Computed values

Compound & System & Theory & Remark & E$_{rel}$ (reference: polar phase) [meV per 10-atom cell] \\
\hline
CuInP$_{2}$S$_{6}$ (monolayer, structure type CuInP$_{2}$S$_{6}$) & in a form with no polar shift, on the polar form's lattice & r2SCAN+rVV10 & not checked against measurements & 255.25 \\